We ran PBEsol ΔSCF on r2SCAN+rVV10 geometries on a surface Zn atom (bonded to 3 F and O, and to Cl of the adsorbate; 1.4 Å below the adsorbate-free surface's top heavy atom) beside reacted SiH2Cl2 (split into ClFH2Si (with F from the slab, with no bond to the surface) and Cl (on Zn)) on fluorinated wurtzite ZnO(10-10) with 11.9 F per nm² (coverage 0.75 × 10¹⁴ cm⁻²) (remark: its lab check passed, but had no case like this; the surface is metastable, as it has a lower form; other products may be lower) and found that its E_B(Zn 2p3/2) − E_B(substrate Zn 2p3/2) is 0.77 eV.